DFT-PBEsol predicts that an isolated sheet of As4I4IrRh3 (remark: doubtful: the cell and its end members may not have kept one structure) has a mixing enthalpy ΔH_mix with respect to RhAsI and IrAsI in the same 2D structure of -4.527 meV per atom.